1. CaY2TiO6 (R3): vdW-DF-cx calculated smallest direct gap 3.663 eV
2. trigonal Al1 As6 In5 (P3m1): r2SCAN+SOC calculated band gap 0.29 eV
3. S (C2221), -1.5% biaxial strain in the (001) plane: rev-vdW-DF2 calculated band gap 1.59 eV; vs experimental value: unstrained S (native sulfur, Fddd): band gap = 2.6 eV (approximate)
4. monoclinic C2 N2 Ni1 S1 Se1 (Cm): LDA largest spin moment on one atom 1.017 μB
5. trigonal Mg3 S2 Sn1 Te2 (P3m1), 6 GPa: PET-OMat-S (machine-learned potential) (remark: without LO-TO splitting) highest zone-center phonon frequency 389 cm-1
6. Rb2PdO2 (Immm): r2SCAN static dielectric constant 9.3
7. orthorhombic B3 N2 P1 (Imm2), +2.4% (100) biaxial strain: GFN1-xTB (tight binding) (remark: without LO-TO splitting) highest zone-center phonon frequency 922 cm-1
8. monoclinic Ca3 Ge2 O8 Sr1 (Pm): HSE06 formation energy -2.45 eV/atom
9. triclinic Ge2 H3 K1 O5 (P1): HSE06 lowest optical phonon at the zone centre (negative if imaginary) 54.64 cm⁻¹
10. anatase TiO2 (I41/amd), +1.5% shear strain between [001] and [100]: r2SCAN+D3(BJ)-ATM mean electronic relative permittivity 6.010, long-wavelength refractive index (mean over directions) 2.451; vs experimental value: unstrained TiO2 (anatase, I41/amd): electronic permittivity = 6.25 (at 600 nm), refractive index = 2.54 (at 550 nm)
11. monoclinic Al1 As4 Ga2 In1 (Cm), at the lattice parameters of InGa₂AlP₄: DD-r2SCANH calculated band gap 1.91 eV
12. orthorhombic Cd1 K2 Te2 (Ibam): CAM-B3LYP calculated band gap 5.07 eV
13. V8Au (I4/mmm), +2% biaxial strain in the (001) plane: LDA density of states within about 0.2 eV of the Fermi level 1.070 states/eV per atom
14. tetragonal C1 Ni1 Pt1 Y2 (P4/mmm): PBEsol formation energy -0.68 eV/atom
15. SrY3Zn2 (P4/mmm): HSE03+SOC calculated band gap 0.00 eV
16. trigonal Cd2 S1 Se1 (P3m1): HSE06 (remark: doubtful: it includes the strain energy of another functional's geometry) energy relative to the P-4m2 structure 0.66 meV/atom
17. monoclinic Ga1 In2 K3 O6 (C2/m): PBEsol volume 13.6 Å³/atom
18. rhombohedral Cl1 Li4 N1 (R3̄m), under biaxial strain of +1% in the (0001) plane, other dimensions fixed: rev-vdW-DF2 (remark: doubtful) hole mass (harmonic mean over directions) 0.959 m_e
19. Hf3TiRh2 (P4/mmm): PET-MAD-S 1.6 (machine-learned potential) elastic constant C44 59.98 GPa, Poisson's ratio (Hill average) 0.345, longitudinal speed of sound in a polycrystal 3.903 km/s, transverse speed of sound in a polycrystal 1.898 km/s, elastic Debye temperature 242.4 K
20. trigonal F6 Ga1 Na1 Sn1 (P312): HSE06+BSE binding energy of the lowest direct exciton 1.000 eV, energy of the lowest bright exciton 4.267 eV, refractive index at 589 nm with excitons 1.782
21. Pt2Mo-type VNi₂, -0.8% (010) biaxial strain: r2SCAN density of states within about 0.2 eV of the Fermi level 0.804 states/eV per atom, mean Fermi velocity 3.727 10⁵ m/s, energy relative to the unstrained cell 0.951 meV/atom, mean in-plane stress, positive in tension -1.706 GPa
22. tetragonal Rh2 Ru1 Ti3 (P4/mmm): LDA density of states within about 0.2 eV of the Fermi level 1.010 states/eV per atom
23. orthorhombic Al2 As1 Sb1 (C222): PET-OMat-S (machine-learned potential) (remark: without LO-TO splitting) highest zone-center phonon frequency 354 cm-1
24. hexagonal Dy2 Ni2 Te1 (P6̄m2): r2SCAN volume 22.6 Å³/atom